Calculated properties

r²SCAN on HSE06 geometries gives Si on Ga's site next to a vacancy of As in zinc-blende GaAs (F-43m) (charge +1, spin 1/2, about Cs symmetry, nucleus: As with 1 Si at 2.39 Å and 3 Ga at 2.48 to 2.49 Å, 2.39 Å from the atom with the most spin, mean of 2 alike) (remark: this charge is never the stable one; the isotropic part lacks core polarization; in a test radical the isotropic part was over 25% off the all-electron value) an isotropic ⁷⁵As hyperfine coupling a of 48.2 MHz and an axial ⁷⁵As hyperfine coupling b (A∥ = a + 2b) of 18.6 MHz.